At the GGA-PBEsol level, ZnMg3O4 (Cmmm) shows a lattice constant a of 5.971 Å, a lattice constant b of 8.453 Å and a lattice constant c of 2.993 Å.
At the GGA-PBE level, the point defect Sn(Ga) in zinc-blende GaSb (F-43m) (12.5% Sn-doped) shows a lattice constant a of 6.309 Å, a mean distance from the doped site to its 4 nearest neighbours of 2.871 Å and a change in volume per atom of 4.596 %.
At the GGA-PBE level, a (001) slab of Ni3Fe2 (approximately 13 Å thick, {110} in cubic notation) shows a lattice constant a of 2.519 Å, a lattice constant b of 3.531 Å, a mean distance to the nearest neighbour of 2.462 Å and a height between the outermost atoms of 11.22 Å.
At the GGA-PBEsol level, NbTaLi2S6 (R3) shows a lattice constant a of 6.154 Å and a lattice constant c of 17.43 Å.
According to GGA-PBE, the point defect In(Sn) in Sn3WS8 (R-3m) (8.33% In-doped) has a lattice constant a of 7.518 Å, a lattice constant c of 17.91 Å, a mean distance from the doped site to its 6 nearest neighbours of 2.681 Å and a change in volume per atom of 0.599 %.
At the r²SCAN level, the point defect Hg(In) (site 4 of 4) in GaIn4As5 (Cm) (1 of 12 replaced) shows a lattice constant a of 7.376 Å, a lattice constant b of 4.263 Å, a lattice constant c of 17.55 Å, a mean distance from the doped site to its 4 nearest neighbours of 2.628 Å and a change in volume per atom of -0.172 %.
At the GGA-PBEsol level, BaSrSi4 (P2/m) shows a lattice constant a of 5.130 Å, a lattice constant b of 4.007 Å and a lattice constant c of 6.947 Å.
According to GGA-PBE, Ga2GeSiO7 (Cm) has a lattice constant a of 6.585 Å, a lattice constant b of 8.118 Å, a lattice constant c of 4.996 Å, a density of 4.634 g/cm³, a mean distance to the nearest neighbour of 1.729 Å and a β of the conventional cell of 109.1 °.
At the GGA-PBE level, N substituting for O (site 3 of 3) in Ta2O5 (Cmmm) (20% N) shows a lattice constant a of 3.851 Å, a lattice constant b of 13.49 Å, a lattice constant c of 3.895 Å, a mean distance from the doped site to its 2 nearest neighbours of 1.967 Å and a change in volume per atom of 2.155 %.
At the GGA-PBE level, Ge substituting for Si (4-fold site) in ZrCuSi2 (P4/nmm) (under -1% of biaxial strain in the (001) plane (on the ordered crystal's own axes), 1 in 16) shows a lattice constant a of 3.673 Å, a lattice constant c of 9.204 Å, a mean distance from the doped site to its 4 nearest neighbours of 2.480 Å and a change in volume per atom of 0.261 %.
According to GGA-PBEsol, NiS2O8 (R3) has a lattice constant a of 7.902 Å and a lattice constant c of 22.04 Å.
According to GGA-PBE, LuYSe2F2 (R-3m) has a lattice constant a of 4.037 Å and a lattice constant c of 26.74 Å.
According to GGA-PBEsol, the point defect Cd(Al) in AlInP2 (P-4m2) (1 of 8 replaced) has a lattice constant a of 4.023 Å, a lattice constant c of 5.688 Å, a mean distance from the doped site to its 4 nearest neighbours of 2.528 Å and a change in volume per atom of 1.161 %.
According to GGA-PBEsol, MnSeO4 (Cmcm) (remark: not the ground state) has a lattice constant a of 5.560 Å, a lattice constant b of 8.350 Å and a lattice constant c of 6.730 Å.
At the GGA-PBE level, the point defect P(Ge) in Si2CGe (R3m) (14.3% P-doped) shows a lattice constant a of 3.566 Å, a lattice constant c of 17.59 Å, a mean distance from the doped site to its 4 nearest neighbours of 2.059 Å and a change in volume per atom of -0.534 %.
According to r²SCAN, the point defect Cl(O) (next to 1 Fe and 2 Sb) in FeSbO4 (Cmmm) (1 of 16 replaced) has a lattice constant a of 6.412 Å, a lattice constant b of 7.090 Å, a lattice constant c of 3.133 Å, a mean distance from the doped site to its 3 nearest neighbours of 2.392 Å and a change in volume per atom of 6.901 %.
At the GGA-PBEsol level, SnGe2O6 (C2) shows a lattice constant a of 9.111 Å, a lattice constant b of 4.940 Å, a lattice constant c of 5.872 Å, a density of 4.524 g/cm³ and a β of the conventional cell of 90.09 °.
According to GGA-PBE, SnGeSiN4 (Pm) has a lattice constant a of 8.043 Å, a lattice constant b of 3.152 Å and a lattice constant c of 8.177 Å.
According to GGA-PBE, MoNb (Cmmm) has a lattice constant a of 3.227 Å, a lattice constant b of 4.595 Å, a lattice constant c of 4.524 Å, a density of 9.350 g/cm³, a mean distance to the nearest neighbour of 2.779 Å and a shortest distance between two atoms of 2.779 Å.
At the GGA-PBE level, an isolated sheet of HfSSe shows a lattice constant a of 3.722 Å and a height between the outermost atoms of 3.018 Å.
At the GGA-PBEsol level, In6AlP2As5 (P1) shows a lattice constant a of 4.222 Å, a lattice constant b of 7.298 Å and a lattice constant c of 12.67 Å.
At the GGA-PBE level, the point defect Mg(In) in In2S3 (R-3c) (1 of 12 replaced) shows a lattice constant a of 6.630 Å, a lattice constant c of 17.84 Å, a mean distance from the doped site to its 6 nearest neighbours of 2.612 Å and a change in volume per atom of -0.687 %.
At the GGA-PBEsol level, SnSrP (P4/nmm) shows a lattice constant a of 4.323 Å, a lattice constant c of 8.895 Å, a density of 4.740 g/cm³, a mean distance to the nearest neighbour of 2.646 Å and a shortest distance between two atoms of 2.459 Å. Experimentally, it has a = 4.345, c = 8.942 Å (NbCrN type).
At the r²SCAN level, the point defect N(O) (next to 1 W) in WO3 (P-421m) (4.17% N-doped) shows a lattice constant a of 7.603 Å, a lattice constant c of 3.903 Å, a mean distance from the doped site to its nearest neighbour of 1.843 Å and a change in volume per atom of 0.565 %.